Computed values

Within r²SCAN, a neutral fluorine vacancy defect (VF) in NiNaSO4F (C2/c) (32-atom cell, from the pure elements) (remark: not the ground state) is found to have a ΔEf of 5.00 eV.
Within BEEF-vdW, W substituting for V in ZrVRh6 (P4/mmm) (1 in 4) (remark: doubtful: it includes the strain energy of another functional's geometry) is found to have a substitution energy of 0.29 eV.
the (1 1 0) NiPt2Fe2Mn surface (P4/mmm) (7.6 Å film) was studied in r²SCAN (remark: not the ground state), where its theoretical VBM–CBM gap equals 0.00 eV.
A neutral interstitial oxygen atom (O_i) in Zr6HfN7 (C2/m) (28-atom cell, from the pure elements) was studied in r²SCAN, where its ΔEf equals -0.76 eV.
A (001) film of TaPt2 (about 8 Å thick ({11-20} on the underlying hexagonal axes), with Al for the outermost Ta) was studied in HSE03, where its theoretical VBM–CBM gap equals 0.00 eV.
Nb9Pd25Ge2 (Cm) (close pair) was studied in HISS, where its N(E) within ~0.4 eV of EF equals 0.421 states/eV per atom.
In2CuAgTe4 (I-42m) was studied in N12, where its average volume per atom equals 31.6 Å3/atom.
Cu3Rh (I4/mmm) was studied in r2SCAN+SOC, where its average volume per atom equals 12.2 Å3/atom.